Computed values

Within DFT (r2SCAN), Pt2Si in I4/mmm (under uniaxial strain of +2% in the [110] direction) is found to have a mean transverse strain ε_trans of -0.587 %.
LiLa2FeO6 in R-3 (under uniaxial strain of +1.5% in the [0001] direction) was studied in hybrid DFT (HSE06) (remark: not the ground state), where its mean transverse strain ε_trans equals -0.399 %.
ScNiGa in P-62m (under uniaxial strain of -1.5% in the [1-100] direction) was studied in DFT (r2SCAN), where its mean transverse strain ε_trans equals 0.533 %.
ZrMnZn3Hg in R3m (under uniaxial strain of +0.8% in the [0001] direction) was studied in DFT (PBEsol), where its mean transverse strain ε_trans equals -0.195 %.